Simulation summary

formula & system & method & remark & log10(net TOF / s⁻¹) at 150 °C, without competing reactions & log10(net TOF / s⁻¹) at 250 °C, without competing reactions & log10(net TOF / s⁻¹) at 350 °C, without competing reactions \\
\hline
amorphous SiO2 with 4.1 OH per nm² & reaction Ru(tmm)(CO)3 → Ru(tmm)(CO)2* + CO (Ru(tmm)(CO)3 = tricarbonyl(trimethylenemethane)ruthenium) at a full inhibitor layer of CF3COOH (bound by CF3COOH + OH* → C2O2F3* + H2O; 3.4 per nm²), 1.45 nm² cell, gas at 10 Pa & transition-state theory on ωB97M-V//r2SCAN+rVV10 & not checked against measurements; an unconfirmed saddle; one patch of a glass that a learned potential made; the separated products may be too high; the slab has a lower form; with estimated vibrations & -18.5 & -15.3 & -13.1 \\